First-principles data

When a WGeAs(0 1 0) slab (C2/m) (4.9 Å thick film) is calculated with r²SCAN, the E_vac − E_F is 4.73 eV.
We ran r2SCAN+SOC on a MgHfSb(0 0 1) slab (P4/nmm) (14.7 Å thick film) and found that its E_vac − E_F is 3.81 eV.